Computed values

We ran r²SCAN on a Zn atom (bonded to 4 O; 2.87 Å from the defect) at interstitial H (charge +1; as a hydroxyl; nearest metals Ga at 2.4 Å, In at 2.7 Å, Ga at 2.8 Å, Zn at 2.9 Å and In at 3.5 Å) in a-InGaZnO4 (low density, 5.53 g/cc) (remark: such values missed their lab check; a learned potential made the glass) and found that its ⁶⁷Zn quadrupole coupling constant (C_Q) is 26.3 MHz and its η_Q is 0.33.